Calculated properties

Within r²SCAN, Ga<sub>2</sub>InCu<sub>2</sub> (No. 194) is found to have a plasma frequency ω<sub>p</sub> of 7.36 eV, a v<sub>F</sub>,rms of 9.77 ×10⁵ m/s, a product of resistivity and mean free path of 9.49 ×10⁻¹⁶ Ω m², a lowest plasma frequency ω<sub>p</sub> of 6.63 eV, a max. plasma freq. of 7.69 eV and a product of bulk resistivity and mean free path (ρ<sub>0λ</sub>) along the optimal axis of 8.99 ×10⁻¹⁶ Ω m².
Within r²SCAN+U+rVV10, Li2NiCl5 (Cmcm) is found to have an electron band mass of 1.60 m_e.
Sc6Ga2Al (Immm) was studied in r²SCAN, where its shear modulus μ equals 50.4 GPa, its elastic modulus equals 123 GPa, its Poisson's ratio equals 0.22, its D<sub>calc</sub> equals 3.72 g/cm3, its bulk modulus −V(∂P/∂V) equals 72.9 GPa and its universal anisotropy index A^U equals 0.17.
PaO<sub>5</sub>As (No. 15) was studied in r²SCAN shifted to the HSE06 gap, where its refractive index in the long-wavelength limit equals 1.79, its high-frequency dielectric constant equals 3.19, its refractive index n (λ = 589 nm) equals 1.81, its optical anisotropy Δn in the long-wavelength limit equals 0.105, its birefringence at a wavelength of 589 nm equals 0.113 and its reciprocal dispersive power equals 40.
HfInCuSe<sub>3</sub> (No. 11) was studied in r²SCAN, where its convex hull distance ΔE<sub>hull</sub> equals 80 meV per atom, its cohesive energy E<sub>c</sub> equals 4.30 eV atom⁻¹, its D<sub>calc</sub> equals 6.76 g/cm3 and its ΔE<sub>f</sub> with SOC equals -0.920 eV atom⁻¹.
VLiCs<sub>2</sub>S<sub>4</sub> (No. 70) was studied in HSE, where its calculated band gap equals 2.5 eV.
GaInCa<sub>2</sub>S<sub>5</sub> (No. 36) was studied in r²SCAN, where its electron band mass equals 0.44 m_e.
GaZn<sub>5</sub> (No. 65) was studied in r²SCAN, where its mean atomic volume equals 15 Å³ per atom.
Within r²SCAN+rVV10, Ba(O2)F3 (P-1) is found to have an elastic modulus c<sub>11</sub> of 60.7 GPa, an elastic modulus c<sub>12</sub> of 22.5 GPa, an elastic modulus c<sub>13</sub> of 10.9 GPa, an elastic modulus c<sub>22</sub> of 41.3 GPa, an elastic modulus c<sub>23</sub> of 10.7 GPa and an elastic modulus c<sub>33</sub> of 23.5 GPa.
AgCuLa<sub>6</sub> (No. 139) was studied in r²SCAN, where its 5d orbital population per La atom (occupied states) equals 2.3, its lanthanum 5d band centre (filled states only, Fermi level at zero) equals -1.09 eV, its 4f orbital population per La atom (occupied states) equals 0.1, its lanthanum 4f band centre (filled states only, Fermi level at zero) equals -0.82 eV, its 3d orbital population per Cu atom (occupied states) equals 9.7 and its copper 3d band centre (filled states only, Fermi level at zero) equals -2.81 eV.
Within r²SCAN+rVV10, HgH4TeO6 (Pna21) is found to have an elastic modulus c<sub>11</sub> of 79.3 GPa, an elastic modulus c<sub>12</sub> of 32.4 GPa, an elastic modulus c<sub>13</sub> of 26.0 GPa, an elastic modulus c<sub>22</sub> of 125 GPa, an elastic modulus c<sub>23</sub> of 43.0 GPa and an elastic modulus c<sub>33</sub> of 64.4 GPa.
Within r²SCAN shifted to the HSE06 gap, CsScF4 (Pmmn) is found to have an optical absorption edge at 1 μm⁻¹ (direct transitions only) of 9.14 eV, a calculated absorption edge offset above E<sub>g</sub> of 0.55 eV, an optical absorption edge at 10 μm⁻¹ (direct transitions only) of 9.31 eV, a coefficient of direct absorption for 589 nm light of 0.00 per μm and a theoretical maximum power conversion efficiency of a 0.5 μm thick solar cell from direct absorption of 0.0 %.
Within r²SCAN, Ga<sub>2</sub>CuY (No. 65) is found to have a CIELAB lightness L* of 72, a CIE a* of 5, a CIE 1976 b* coordinate of 3 and a CIELAB chroma C* of 6.
Zn<sub>9</sub>Pt<sub>2</sub>Y<sub>3</sub> (No. 71) was studied in r²SCAN, where its ε″ (interband, 3 eV) equals 9.1 and its ε″ (interband, 5 eV) equals 8.0.
Within r²SCAN, AuV<sub>4</sub>SiC<sub>2</sub> (No. 187) is found to have a mean V Bader volume of 8.9 Å³, a mean Au Bader volume of 20.8 Å³, a mean Si Bader volume of 17.1 Å³ and a mean C Bader volume of 10.5 Å³.
Within r²SCAN+rVV10, MnSe<sub>2</sub>O<sub>8</sub> (No. 12) is found to have an electron effective mass along a direction 12° from the reciprocal axis c* of 1.5 m_e, an electron effective mass m<sub>e</sub>* at 12° from a of 4.7 m_e and a m<sub>e</sub>* along b of 47 m_e.
Pt<sub>2</sub>La<sub>2</sub>SbP (No. 156) was studied in r²SCAN, where its 5d orbital population per La atom (occupied states) equals 2.0, its lanthanum 5d band centre (filled states only, Fermi level at zero) equals -3.17 eV, its 4f orbital population per La atom (occupied states) equals 0.2, its lanthanum 4f band centre (filled states only, Fermi level at zero) equals -2.25 eV, its 5d orbital population per Pt atom (occupied states) equals 9.0 and its platinum 5d band centre (filled states only, Fermi level at zero) equals -3.68 eV.
Within r²SCAN, GaInCu (No. 131) is found to have a real part of the relative permittivity at 633 nm of -19 and an imaginary part of the dielectric function at 633 nm of 31.
Within r²SCAN, AgZr<sub>6</sub>As<sub>2</sub> (No. 189) (remark: metallic, and in good metals electrons carry most of the heat) is found to have a bulk/shear modulus ratio of 1.98, a v<sub>l</sub> of 5.37 km/s, a shear sound velocity of 2.95 km/s, a mean sound speed of 3.29 km/s, a T<sub>D</sub> of 358 K and a minimal lattice thermal conductivity (k<sub>min</sub>) of 0.84 W/m·K.
Within r²SCAN+rVV10, C<sub>3</sub>H<sub>9</sub>Cl<sub>3</sub>GaOP (No. 9) is found to have a heat of formation of -0.7 eV atom⁻¹.
Within r²SCAN, Sc8CS3 (R-3m) is found to have a N(E<sub>F</sub>) of 0.51 per eV per atom.
Within r²SCAN+U, FeBiO<sub>4</sub> (No. 88) is found to have a principal EFG component V<sub>zz</sub> at the Bi site of 24.6 ×10²¹ V/m², an EFG asymmetry parameter η at the Bi site of 0.00, a modulus of the bismuth nuclear quadrupole coupling e²Qq/h of 251 MHz, a maximum bismuth nuclear quadrupole resonance (NQR) frequency of 41.9 MHz, a principal EFG component V<sub>zz</sub> at the Fe site of 8.27 ×10²¹ V/m² and an EFG asymmetry parameter η at the Fe site of 0.00.
NpCuSrS<sub>3</sub> (No. 63) was studied in r²SCAN, where its mean Sr Bader volume equals 19.1 Å³, its mean Cu Bader volume equals 13.4 Å³, its mean Np Bader volume equals 20.3 Å³ and its mean S Bader volume equals 28.0 Å³.
Within r²SCAN+SOC, PdTl<sub>2</sub>Br<sub>2</sub>Cl<sub>2</sub> (No. 65) is found to have a valence-band spin splitting of 0.00 meV, a spin-splitting parameter α of the valence band of 0.00 eV Å, a conduction-band spin splitting of 0.00 meV and a coefficient α of the linear-in-k spin splitting in the conduction band of 0.00 eV Å.